Computed values

Compound & Space group & System & Functional & Result & measured \\
\hline
MgY₂Ge₂ (magnesium yttrium germanide) & P4/mbm & point defect Si_{Ge}, x_Si = 12.5% & DFT-PBE & density of states within about 0.4 eV of the Fermi level 0.331 states/eV per atom & - \\
TiSb₂ (titanium antimonide) & I4/mcm & point defect Mg_{Ti}, 1 out of 8 & DFT-PBEsol & density of states within about 0.4 eV of the Fermi level 0.481 states/eV per atom & - \\
CaCo₂As₂ (calcium cobalt arsenide) & I4/mmm & point defect Ge_{As}, x_Ge = 25% & r2SCAN+rVV10 & density of states within about 0.4 eV of the Fermi level 0.553 states/eV per atom; net spin moment of the cell 2.74 μB; largest spin moment on one atom 0.744 μB & - \\
MnTe (manganese telluride) & P6₃/mmc & - & DFT-PBEsol & density of states within about 0.4 eV of the Fermi level 1.180 states/eV per atom; spin polarisation near the Fermi level -34.63 %; largest spin moment on one atom 1.984 μB & MnTe (NiAs type, P63/mmc): ordered moment 5 μB (for Mn) \\
CuAl₃ intermetallic & P4/mmm & point defect Cd_{Al} (next to 12 Al), 1 out of 24 & r2SCAN+SOC & density of states within about 0.4 eV of the Fermi level 0.328 states/eV per atom & - \\
NbTi₂CN₂ & P3m1 & - & DFT-PBE & density of states within about 0.4 eV of the Fermi level 0.403 states/eV per atom & - \\
Be₂Si₂As₃P & Pm & - & DFT-PBE & density of states within about 0.4 eV of the Fermi level 0.064 states/eV per atom & - \\
Be₄PdZn intermetallic & F-43m & point defect Ni_{Zn}, 1 out of 4 & DFT (LDA) & density of states within about 0.4 eV of the Fermi level 0.168 states/eV per atom & - \\
cubic LuH₂ & - & - & r2SCAN+rVV10 & density of states within about 0.4 eV of the Fermi level 0.181 states/eV per atom & - \\
theta-CuGa2 & P4/mmm & under -0.75% of biaxial strain in the (001) plane & DFT-PBE & density of states within about 0.4 eV of the Fermi level 0.267 states/eV per atom & - \\
Ti₂GeSi₃ & P2 & point defect Ga_{Ge} (site 1 of 2), 1 out of 6 & DFT-r2SCAN & density of states within about 0.4 eV of the Fermi level 0.363 states/eV per atom & - \\
Ni₃Zn₂Al intermetallic & P4/mmm & - & DFT-PBE & density of states within about 0.4 eV of the Fermi level 0.463 states/eV per atom & - \\
Sn₂S₃Te & P3m1 & point defect Sb_{Te}, 1 out of 4 & DFT-PBEsol & density of states within about 0.4 eV of the Fermi level 0.282 states/eV per atom & - \\
IrNiCu intermetallic & P3m1 & - & DFT-PBE & density of states within about 0.4 eV of the Fermi level 1.183 states/eV per atom; spin polarisation near the Fermi level -19.57 %; largest spin moment on one atom 0.514 μB & - \\
WMoN₂ (tungsten molybdenum nitride) & Pmc2₁ & point defect V_{Mo}×, periodic cell with 32 atoms & r2SCAN+SOC & density of states within about 0.4 eV of the Fermi level 0.359 states/eV per atom & - \\
TiNb₂Mo₂N₅ (titanium niobium molybdenum nitride) & P3m1 & Mo-site vanadium (site 1 of 2), x_V = 25% & PW91 & density of states within about 0.4 eV of the Fermi level 0.342 states/eV per atom & - \\